Calculated properties

Formula	Case	Method	Remark	Result
the reaction SiH3CH3* → SiH2CH3* + H* on Co/Si-terminated CoSi(100) precovered with 2.6 acac per nm²	1.56 nm² cell, acac: acetylacetonate	harmonic transition-state theory on r²SCAN+rVV10//rev-vdW-DF2	the same calculation in rev-vdW-DF2 missed its lab check on clean surfaces' barriers; the slab's lower magnetic state isn't used	log10 of the forward rate coefficient in s⁻¹ at 200 °C 11.7; log10 of the forward rate coefficient in s⁻¹ at 300 °C 11.5; log10 of the forward rate coefficient in s⁻¹ at 400 °C 11.4
the reaction CNH2* → CNH* + H* on Al/Ru-terminated RuAl(110)	-	harmonic transition-state theory on RPBE//rev-vdW-DF2	-	log10 of the forward rate coefficient in s⁻¹ at 200 °C -0.1; log10 of the forward rate coefficient in s⁻¹ at 300 °C 2.2; log10 of the forward rate coefficient in s⁻¹ at 400 °C 3.9; log10 of the backward rate constant in site⁻¹ s⁻¹ at 300 °C and unit coverages 1.9
reaction Mo(C6H6)* → Mo(cyclo[CCHCHCHCHCH])* + H* on Si-terminated Mo5Si3(110)	-	harmonic transition-state theory on rev-vdW-DF2	this method missed its lab check on barriers	log10 of the forward rate coefficient in s⁻¹ at 200 °C -3.3; log10 of the forward rate coefficient in s⁻¹ at 300 °C -0.5; log10 of the forward rate coefficient in s⁻¹ at 400 °C 1.4; log10 of the backward rate constant in site⁻¹ s⁻¹ at 300 °C and unit coverages 4.9
reaction AlH2(dmap)* → AlH2* + dmap* on Al/Cu-terminated η2-CuAl(001) (axes b < c < a)	dmap: 1-dimethylamino-2-propoxide	harmonic transition-state theory on RPBE//rev-vdW-DF2	-	log10 of the forward rate coefficient in s⁻¹ at 200 °C -3.7; log10 of the forward rate coefficient in s⁻¹ at 300 °C -0.6; log10 of the forward rate coefficient in s⁻¹ at 400 °C 1.6; log10 of the backward rate constant in site⁻¹ s⁻¹ at 300 °C and unit coverages 5.0; log10 of the reactive sticking probability at 300 °C -7.7
reaction CO* → C* + O* on Al/Cu-terminated θ-CuAl2(101)	-	harmonic transition-state theory on optB88-vdW//rev-vdW-DF2	the same calculation in rev-vdW-DF2 missed its lab check on barriers	log10 of the forward rate coefficient in s⁻¹ at 200 °C 7.9; log10 of the forward rate coefficient in s⁻¹ at 300 °C 8.7; log10 of the forward rate coefficient in s⁻¹ at 400 °C 9.3; log10 of the reactive sticking probability at 300 °C -2.1
SiH$_3$CH$_3$* → SiH$_2$CH$_3$* + H*, Ni/Si-terminated NiSi(111), 0.6 iPr-dad nm⁻² precoverage	1.54 nm² cell, iPr-dad: 1,4-diisopropyl-1,4-diazabutadiene	harmonic transition-state theory on rev-vdW-DF2	this method missed its lab check on clean surfaces' barriers; an adsorbed state may be short-lived; the saddle is mainly another motion than the bond's breaking	log10 of the forward rate coefficient in s⁻¹ at 200 °C 9.1; log10 of the forward rate coefficient in s⁻¹ at 300 °C 9.5; log10 of the forward rate coefficient in s⁻¹ at 400 °C 9.8
*HCOOH → *HCOO + *H over Rh(100)	-	harmonic transition-state theory on r²SCAN+rVV10//rev-vdW-DF2	the same calculation in rev-vdW-DF2 missed its lab check on barriers	log10 of the forward rate coefficient in s⁻¹ at 200 °C 10.4; log10 of the forward rate coefficient in s⁻¹ at 300 °C 10.9; log10 of the forward rate coefficient in s⁻¹ at 400 °C 11.2; log10 of the backward rate constant in site⁻¹ s⁻¹ at 300 °C and unit coverages 3.2; log10 of the reactive sticking probability at 300 °C 0.0
reaction Ru(C2H5)Cp(CO)2* → RuCp(CO)2* + C2H5* on Ru(10-15) precovered with 4.1 C2H5 per nm²	1.69 nm² cell	harmonic transition-state theory on optB88-vdW//rev-vdW-DF2	the same calculation in rev-vdW-DF2 missed its lab check on clean surfaces' barriers; may be too fast, as any rise to the separated fragments isn't counted	log10 of the forward rate coefficient in s⁻¹ at 200 °C 7.3; log10 of the forward rate coefficient in s⁻¹ at 300 °C 8.4; log10 of the forward rate coefficient in s⁻¹ at 400 °C 9.2
reaction ScBr* → Sc* + Br* on Sc/Si-terminated ScSi(010) (axes c < a < b)	-	harmonic transition-state theory on RPBE//rev-vdW-DF2	-	log10 of the forward rate coefficient in s⁻¹ at 200 °C 6.1; log10 of the forward rate coefficient in s⁻¹ at 300 °C 7.2; log10 of the forward rate coefficient in s⁻¹ at 400 °C 8.0; log10 of the backward rate constant in site⁻¹ s⁻¹ at 300 °C and unit coverages 11.3
reaction Hf(cyclo[CCHCHCHCH])(Cp)* → Hf(Cp)* + cyclo[CCHCHCHCH]* on Hf/N-terminated HfN(100)	-	harmonic transition-state theory on rev-vdW-DF2	this method missed its lab check on barriers; DFT didn't follow the whole path	log10 of the forward rate coefficient in s⁻¹ at 200 °C -5.2; log10 of the forward rate coefficient in s⁻¹ at 300 °C -2.1; log10 of the forward rate coefficient in s⁻¹ at 400 °C 0.1; log10 of the backward rate constant in site⁻¹ s⁻¹ at 300 °C and unit coverages 8.2
acetylacetonate loss Ir(acac)(CO)$_2$* → Ir(CO)$_2$* + acac* over Ir(111) carrying a preadsorbed O layer of 5.0 per nm²	1.61 nm² cell, acac: acetylacetonate	harmonic transition-state theory on optB88-vdW//rev-vdW-DF2	the same calculation in rev-vdW-DF2 missed its lab check on clean surfaces' barriers; only an estimate, as no saddle converged; may be too fast, as any rise to the separated fragments isn't counted	log10 of the forward rate coefficient in s⁻¹ at 200 °C 2.5; log10 of the forward rate coefficient in s⁻¹ at 300 °C 4.4; log10 of the forward rate coefficient in s⁻¹ at 400 °C 5.8; log₁₀ of the reaction probability per gas-surface collision at 300 °C, without blocking by the layer 0.0
surface reaction Zr(CH$_3$)* → Zr(CH$_2$)* + H* on aluminum-terminated D023-ZrAl$_3$(110)	-	harmonic transition-state theory on RPBE//rev-vdW-DF2	the barrier may be too low, as DFT didn't follow the whole path	log10 of the forward rate coefficient in s⁻¹ at 200 °C 0.2; log10 of the forward rate coefficient in s⁻¹ at 300 °C 2.1; log10 of the forward rate coefficient in s⁻¹ at 400 °C 3.4; log10 of the backward rate constant in site⁻¹ s⁻¹ at 300 °C and unit coverages 7.8
the reaction MoO2Br2* + Al* → MoO2Br* + AlBr* on Mo(110) precovered with 14.3 Al per nm²	1.12 nm² cell	harmonic transition-state theory on optB88-vdW//rev-vdW-DF2	the same calculation in rev-vdW-DF2 missed its lab check on clean surfaces' barriers; an adsorbed state may be short-lived; it may split as it lands; may be too fast, as any rise to the separated fragments isn't counted	common logarithm of the rate constant of the forward reaction in s⁻¹ per site, at 200 °C and unit coverages 8.2; common logarithm of the rate constant of the forward reaction in s⁻¹ per site, at 300 °C and unit coverages 9.0; common logarithm of the rate constant of the forward reaction in s⁻¹ per site, at 400 °C and unit coverages 9.6
cleavage of Si$_3$H$_8$* into SiH$_3$SiHSiH$_3$* + H* on a Mo$_3$Si(110) slab terminated by Si and pre-covered by 3.7 N(CH$_3$)$_2$ per nm²	1.35 nm² cell	harmonic transition-state theory on r²SCAN+rVV10//rev-vdW-DF2	the same calculation in rev-vdW-DF2 missed its lab check on clean surfaces' barriers; the layer rearranges into a higher form than its reference, and a lower one may exist; an adsorbate has partly split; the search may have missed a lower arrangement of the layer	log10 of the forward rate coefficient in s⁻¹ at 200 °C 13.0; log10 of the forward rate coefficient in s⁻¹ at 300 °C 13.1; log10 of the forward rate coefficient in s⁻¹ at 400 °C 13.1; log10 of the backward rate constant in site⁻¹ s⁻¹ at 300 °C and unit coverages 8.1
the reaction SiHCH3* → CH3* + SiH* on Mo/Si-terminated tetragonal MoSi2(110)	-	harmonic transition-state theory on r²SCAN+rVV10//rev-vdW-DF2	the same calculation in rev-vdW-DF2 missed its lab check on barriers	log10 of the forward rate coefficient in s⁻¹ at 200 °C 1.0; log10 of the forward rate coefficient in s⁻¹ at 300 °C 3.0; log10 of the forward rate coefficient in s⁻¹ at 400 °C 4.4; log10 of the backward rate constant in site⁻¹ s⁻¹ at 300 °C and unit coverages 8.9
elementary step AlH(CH$_3$)$_2$* → AlH(CH$_3$)* + CH$_3$* over the Al/Rh termination of RhAl(110) after deposition of 15.8 Al atoms per nm²	1.01 nm² cell	harmonic transition-state theory on RPBE//rev-vdW-DF2	the surface itself rearranges	log10 of the forward rate coefficient in s⁻¹ at 200 °C 12.0; log10 of the forward rate coefficient in s⁻¹ at 300 °C 12.1; log10 of the forward rate coefficient in s⁻¹ at 400 °C 12.2; log10 of the reactive sticking probability at 300 °C 0.0